Calculated properties

transition-state theory on r²SCAN+rVV10 (no better than guessing on published processes) run on W(110) (clean) vs. a-SiO2 (4.1 OH nm⁻²), initial uptake of tetrakis(ethylmethylamido)hafnium after the inhibitor aniline (100 Pa; a full layer wherever it stays), p_precursor = 10 Pa (remark: this method missed its lab check on sticking probabilities; first steps on ideal surfaces, not a film's selectivity; one patch of a glass that a learned potential made; the slab has a lower form; this approach missed its lab check on selectivity; uptake on SiO2 may be too high; uptake on W(110) is rough) finished: log10[uptake rate on W(110) / uptake rate on SiO2] at 150 °C = -2.1, log10[uptake rate on W(110) / uptake rate on SiO2] at 250 °C = -3.9, log10[uptake rate on W(110) / uptake rate on SiO2] at 350 °C = -5.0